Computed values

[PET-OMAD-S+D3(BJ) (machine-learned potential)] monoclinic CsSrCl3 [Cm], -1.5% uniaxial strain along [100] (remark: doubtful): energy relative to the unstrained structure = 0.452 meV atom⁻¹, longitudinal stress in uniaxial tension (+) or compression (−) = -0.289 GPa
[MACE-MPA-0 (machine-learned potential)] monoclinic GeSiN2O [P2_1], -1% biaxial strain in the (100) plane: energy relative to the unstrained structure = 1.701 meV atom⁻¹, mean in-plane stress σ_∥ (positive = tensile) = -2.089 GPa
[PBE+D3] InGaN2 [P3m1], -1% uniaxial strain along [11-20]: energy relative to the unstrained structure = 0.821 meV atom⁻¹, longitudinal stress in uniaxial tension (+) or compression (−) = -1.815 GPa
[MACE-MPA-0 (machine-learned potential)] cubic perovskite LaAlO3, -2.4% biaxial strain in the (111) plane: energy relative to the unstrained structure = 18.55 meV atom⁻¹, mean in-plane stress σ_∥ (positive = tensile) = -11.59 GPa
[LDA] rhombohedral CdZnSeTe [R3m], +1.2% biaxial strain in the (10-10) plane: energy relative to the unstrained structure = 2.035 meV atom⁻¹, mean in-plane stress σ_∥ (positive = tensile) = 1.013 GPa
[PBEsol] orthorhombic GeSiO4 [C222_1], +2% uniaxial strain along [001]: energy relative to the unstrained structure = 0.705 meV atom⁻¹, longitudinal stress in uniaxial tension (+) or compression (−) = 0.842 GPa
[PET-OMAD-S (machine-learned potential)] cubic CdZnGa4O8 [F-43m], +2% uniaxial strain along [001]: energy relative to the unstrained structure = 1.474 meV atom⁻¹, longitudinal stress in uniaxial tension (+) or compression (−) = 2.086 GPa
[SevenNet-0 (machine-learned potential)] tetragonal BaHfFe2Si2 [P4mm], -0.8% biaxial strain in the (100) plane: energy relative to the unstrained structure = 0.882 meV atom⁻¹, mean in-plane stress σ_∥ (positive = tensile) = -0.893 GPa
[MACE-MPA-0 (machine-learned potential)] orthorhombic MnNiF4 [Cmmm], +2.25% biaxial strain in the (100) plane, other dimensions held: energy relative to the unstrained structure = 10.77 meV atom⁻¹, mean in-plane stress σ_∥ (positive = tensile) = 5.670 GPa
[PET-OMat-S (machine-learned potential)] tetragonal Ru4RhCoAl6 [P4mm], +2.25% biaxial strain in the (001) plane: energy relative to the unstrained structure = 13.17 meV atom⁻¹, mean in-plane stress σ_∥ (positive = tensile) = 6.953 GPa
[rev-vdW-DF2] trigonal ScGe2SbTe5 [P3m1], +1.6% uniaxial strain along [1-100], other dimensions held: energy relative to the unstrained structure = 1.731 meV atom⁻¹, longitudinal stress in uniaxial tension (+) or compression (−) = 1.231 GPa
[r2SCAN] KTaO3 [Pm-3m], -4.5% uniaxial strain along [111]: energy relative to the unstrained structure = 23.06 meV atom⁻¹, longitudinal stress in uniaxial tension (+) or compression (−) = -12.87 GPa
[MACE-MPA-0 (machine-learned potential)] tetragonal Ba2ZrTiO6 [P4/mmm], +2.4% biaxial strain in the (001) plane: energy relative to the unstrained structure = 14.63 meV atom⁻¹, mean in-plane stress σ_∥ (positive = tensile) = 6.545 GPa
[PET-OMat-S (machine-learned potential)] hcp Al, -0.5% biaxial strain in the (0001) plane: energy relative to the unstrained structure = 0.375 meV atom⁻¹, mean in-plane stress σ_∥ (positive = tensile) = -0.716 GPa
[PET-OMAD-S (machine-learned potential)] antifluorite Be2C, -2.25% uniaxial strain along [111], other dimensions held: energy relative to the unstrained structure = 5.083 meV atom⁻¹, longitudinal stress in uniaxial tension (+) or compression (−) = -11.17 GPa
[r2SCAN] YPtBi [F-43m], +1.6% uniaxial strain along [001]: energy relative to the unstrained structure = 2.107 meV atom⁻¹, longitudinal stress in uniaxial tension (+) or compression (−) = 1.797 GPa
[GFN1-xTB (tight binding)] tetragonal InGaPAs [P-4m2], +1.5% biaxial strain in the (001) plane, other dimensions held: energy relative to the unstrained structure = 4.728 meV atom⁻¹, mean in-plane stress σ_∥ (positive = tensile) = 1.990 GPa
[MACE-MPA-0 (machine-learned potential)] hexagonal SiGe [P-6m2], +0.8% biaxial strain in the (0001) plane: energy relative to the unstrained structure = 1.549 meV atom⁻¹, mean in-plane stress σ_∥ (positive = tensile) = 1.397 GPa
[PET-OMAD-S (machine-learned potential)] Tl [P63/mmc], -1% biaxial strain in the (0001) plane: energy relative to the unstrained structure = 0.850 meV atom⁻¹, mean in-plane stress σ_∥ (positive = tensile) = -0.491 GPa
[MACE-MPA-0 (machine-learned potential)] orthorhombic NbW3 [Cmmm], +1.5% biaxial strain in the (001) plane: energy relative to the unstrained structure = 10.87 meV atom⁻¹, mean in-plane stress σ_∥ (positive = tensile) = 6.791 GPa
[PBE] trigonal BaSr2Ti2SnO9 [P3m1], +2% biaxial strain in the (11-20) plane: energy relative to the unstrained structure = 7.603 meV atom⁻¹, mean in-plane stress σ_∥ (positive = tensile) = 4.532 GPa
[PET-OMAD-S (machine-learned potential)] tetragonal Ba2SrCaTi4O12 [I4/mmm], -2% biaxial strain in the (110) plane: energy relative to the unstrained structure = 11.08 meV atom⁻¹, mean in-plane stress σ_∥ (positive = tensile) = -7.648 GPa
[r2SCAN] monoclinic YIn2N3 [C2/c], -4.5% biaxial strain in the (001) plane: energy relative to the unstrained structure = 71.61 meV atom⁻¹, mean in-plane stress σ_∥ (positive = tensile) = -20.21 GPa
[MACE-MPA-0 (machine-learned potential)] monoclinic Fe7Co5Ni2 [P2/m], +2% uniaxial strain along [001], other dimensions held: energy relative to the unstrained structure = 3.958 meV atom⁻¹, longitudinal stress in uniaxial tension (+) or compression (−) = 5.307 GPa